1. Ga9Rh2 (Pc): PBEsol maximum phonon energy 35 meV
2. AlC2Hf4S (P-6m2): PBEsol + spin-orbit coupling maximum phonon energy 79 meV
3. LaRuSi2 (P21/m): r2SCAN maximum phonon energy 54 meV
4. PtAg3 (Pm-3m): PBEsol + spin-orbit coupling maximum phonon energy 24 meV
5. B2V3 (P4/mbm): r2SCAN maximum phonon energy 96 meV
6. chalcopyrite magnesium germanium arsenide, valence-band holes: PBEsol on HSE06 bands + spin-orbit coupling maximum phonon energy 39 meV
7. CPV3 (Cmcm): r2SCAN maximum phonon energy 93 meV
8. Mg2PtSi (P63/mmc): PBEsol + spin-orbit coupling maximum phonon energy 50 meV
9. FePTa (Pnma): PBEsol + spin-orbit coupling maximum phonon energy 56 meV
10. Al8Si (I4/mmm): r2SCAN maximum phonon energy 44 meV
11. YPtSn (P-62m): PBEsol + spin-orbit coupling maximum phonon energy 25 meV
12. Ca2PdPt2 (Immm): r2SCAN maximum phonon energy 30 meV
13. SrIr2Ge2 (I4/mmm): r2SCAN maximum phonon energy 31 meV
14. BaAu (Pnma): PBEsol + spin-orbit coupling maximum phonon energy 13 meV
15. Cu2HfP2 (P-3m1): PBEsol + spin-orbit coupling maximum phonon energy 49 meV
16. HfPdAs (P-62m): r2SCAN maximum phonon energy 30 meV
17. InPdSr (Pnma): r2SCAN maximum phonon energy 19 meV
18. chalcopyrite CuGaS2 (I-42d), electrons: PBEsol on HSE06 bands maximum phonon energy 48 meV
19. Heusler Cu2InLu: r2SCAN maximum phonon energy 22 meV
20. RhRu4Ti5 (P4/mmm): r2SCAN maximum phonon energy 46 meV
21. AlGaN2 (Pmc21), conduction-band electrons: PBEsol on HSE06 bands maximum phonon energy 105 meV
22. CsCl-type LaTl: r2SCAN maximum phonon energy 16 meV
23. CaGe (Cmcm): r2SCAN maximum phonon energy 28 meV
24. TaSi2 (I4/mmm): PBEsol + spin-orbit coupling maximum phonon energy 45 meV
25. Al2C3Zr5 (R-3m): r2SCAN maximum phonon energy 78 meV
26. Ag2Al7Ca3 (R-3m): r2SCAN maximum phonon energy 45 meV
27. BaP2Ru2 (I4/mmm): r2SCAN maximum phonon energy 50 meV
28. CaZn4 (I4/mmm): r2SCAN maximum phonon energy 27 meV
29. Ca2Pt3Zn (R-3m): r2SCAN maximum phonon energy 31 meV
30. Al2PdPt3Y2 (P3m1): PBEsol + spin-orbit coupling maximum phonon energy 39 meV
31. N3ScZr2 (Immm): r2SCAN maximum phonon energy 68 meV
32. MgRh4SiZn2 (P4/mmm): r2SCAN maximum phonon energy 42 meV